First-principles data

compound, space group, theory, shear modulus G [GPa], Young's modulus E [GPa], Poisson's ratio ν, volumetric mass density [g/cm^3], bulk modulus [GPa], universal anisotropy index A^U, measured
potassium sodium antimonide (KNa₂Sb), Fm3̄m, r2SCAN+rVV10, 16.3, 39.3, 0.21, 3.05, 22.3, 0.36, -
Ta2VO6, P-31m, r2SCAN+U, 77.4, 196, 0.27, 7.96, 125, 0.64, -
gadolinium nickel silicide (Gd₂Ni₃Si₅), Ibam, r2SCAN, 84.8, 212, 0.25, 6.96, 140, 0.20, -
cesium lithium gadolinium oxide (CsLiGd₂O₄), Cmcm, r2SCAN, 48.1, 123, 0.28, 6.82, 92.7, 0.48, -
potassium manganese vanadium oxide (K₂MnV₄O₁₂), P2₁/c, r2SCAN+U, 19.7, 49.1, 0.25, 2.87, 27.1, 1.5, "density = 2.84 g/cm³ (ronneburgite, single crystal, directly measured)"
Nb4Ga2CN, P-3m1, r2SCAN, 96.0, 248, 0.29, 7.89, 197, 0.53, -
magnesium iridium silicide (MgIrSi), Pnma, r2SCAN, 69.3, 182, 0.31, 8.81, 158, 0.24, -
In-Ga-Sn compound In₃GaSn₄, P4/mmm, r2SCAN, 5.2, 15.1, 0.45, 7.16, 47.2, 11, -